At the GGA-PBEsol level, the Si solute atom at the (100) surface of Cu [Fm-3m, #225] (unreconstructed, with the step along [011], on the vicinal (9 -1 1) surface with terraces 11.4 Å wide, one Si per 7.6 Å of step, with Si in place of a top-layer Cu atom in the terrace's middle) (remark: converged only to about 0.04 eV) shows a work-function shift Δφ with respect to the clean surface of 0.03 eV.
At the GGA-PBEsol level, the In solute atom at the (111) surface of Pd [Fm-3m, #225] (unreconstructed, with the B step (close-packed, with a triangular microfacet), on the vicinal (332) surface with terraces 12.7 Å wide, one In per 8.2 Å of step, with In in place of a step-edge Pd atom) (remark: converged only to about 0.04 eV) shows a work-function shift Δφ with respect to the clean surface of -0.08 eV.
According to GGA-PBEsol, atomic sulfur adsorbed on the (111) surface of Ni [Fm-3m, #225] (unreconstructed, with the A step (close-packed, with a square microfacet), on the vicinal (557) surface with terraces 12.0 Å wide, one S per 7.3 Å of step, with S at the step, bonded to 2 Ni of the step's foot, 2 Ni of the step's edge and 1 Ni of the terrace) (remark: converged only to about 0.04 eV) has a work-function shift Δφ with respect to the clean surface of 0.04 eV.
At the GGA-PBEsol level, adsorbed atomic Cl on the (0001) surface of Ru [P63/mmc] (unreconstructed, with the B step (close-packed, with a triangular microfacet), on the vicinal (01-19) surface with terraces 10.5 Å wide on average, between A and B steps in turn, one Cl per 8.1 Å of step, with Cl in the terrace's middle, in an hcp hollow, bonded to 3 Ru of the terrace) (remark: converged only to about 0.04 eV) shows a work-function shift Δφ with respect to the clean surface of -0.08 eV.
At the GGA-PBEsol level, the Co solute atom at the (110) surface of Mo [Im-3m, #229] (unreconstructed, with the step along [1-11], on the vicinal (5 4 -1) surface with terraces 11.5 Å wide, one Co per 8.1 Å of step, with Co in place of a top-layer Mo atom at the step's foot) (remark: converged only to about 0.04 eV) shows a work-function shift Δφ with respect to the clean surface of -0.01 eV.